Within MACE-MPA-0 (machine-learned potential), Cu2 Ge1 P1 Y1 [I4mm] is found to have a volume of 16.1 Å³ per atom.